[r2SCAN+rVV10] P-4m2 InGaP2(112) [zincblende (110)]/P-4m2 AlGaAs2(112) [zincblende (110)] interface, lattice match 2 (remark: not checked against measurements): valence band lineup (film measured from the substrate) = -0.09 eV, conduction band lineup (film measured from the substrate) = -0.08 eV
[r2SCAN+rVV10] P63/mmc Cd(10-10) on Pm-3m CsPbBr3(110) (remark: this method failed a lab check: work of separation): work of separation = 0.31 J m-2
[r2SCAN+rVV10] In(101) on Sn-ended CaSnO3(010) (orthorhombic perovskite structure) (remark: this method failed its lab check): work of separation = 1.19 J m-2, min(W_sep, 2γ_metal) = 1.03 J m-2, contact angle = 0 °
[r2SCAN] Zr in Au at 450 K: grain boundary segregation free energy = -0.212 eV, most negative segregation energy = -0.258 eV, solute misfit volume = 3.695 Å³
[r2SCAN+rVV10] I-42d CdGeAs2(101) on I-42d CdSnP2(101), lattice match 2: work of separation = 1.55 J m-2, shortest cross-interface distance d_min = 2.34 Å, interface dipole barrier = -0.06 eV
[r2SCAN+rVV10] Mo(110)/ML MoSi2N4: rigid work of separation = 0.857 J m-2, interface distance d = 2.412 Å, contact work function = 4.861 eV, VL shift on addition of the two-dimensional layer = -1.413 eV
[r2SCAN+rVV10] I41/amd YSi2(001) on C2/m Gd3BiO3(100): shortest film–substrate distance = 2.21 Å, potential step due to the interface dipole = 1.66 eV
[r2SCAN+rVV10] double-layer SnBi2Se4: interfacial normal stiffness = 35.6 GPa/nm, shear stiffness Ks = 17.4 GPa/nm, spacing between the closest atomic planes of the two layers = 2.779 Å
[r2SCAN] crystalline Nb3Os–amorphous Al2O3 interface (remark: a learned potential made the glass): electrode work function (WF) after interface cleavage = 4.458 eV, unrelaxed work of adhesion = 2.993 J m-2
[r2SCAN+rVV10] I-43d Bi4Si3O12(110) on P-3m1 TiS2(0001): work of separation = 0.24 J m-2, shortest film–substrate distance = 1.63 Å, potential step due to the interface dipole = -1.14 eV
[r2SCAN+rVV10] Cmcm CaPtO3(001) on R-3m RbTmO2(0001): shortest film–substrate distance = 2.30 Å
[HSE06 + spin-orbit coupling] InP–In0.5Al0.3125Ga0.1875As heterointerface on InP(001): conduction band lineup (second layer measured from the first layer) = 0.008 eV, valence band lineup (first layer measured from the second layer) = -0.278 eV, computed energy gap of the first layer = 1.384 eV, computed energy gap of the second layer = 1.114 eV
[r2SCAN+rVV10] Fm-3m CoSi2(110) on P6/mmm TiB2(10-11): work of separation = 3.60 J m-2, shortest film–substrate distance = 2.07 Å, interfacial contact potential = 0.48 eV
[r2SCAN+rVV10 with HSE06 band edges] Pnma TiSi(001) on F-43m InSb(110) (remark: this method failed a lab check: a barrier's change between two metals on one substrate): electron injection barrier = -0.29 eV, hole injection barrier = 0.38 eV
[r2SCAN+rVV10] I-4 ZnGa2Te4(100) on Fm-3m MgSe(100): work of separation = 0.18 J m-2, shortest film–substrate distance = 3.35 Å, potential step due to the interface dipole = -0.07 eV
[r2SCAN+rVV10] Mg(0001) on a CeO2(111) (fluorite structure) substrate (remark: this method failed its lab check): work of separation = 1.53 J m-2, min(W_sep, 2γ_metal) = 1.33 J m-2, contact angle = 0 °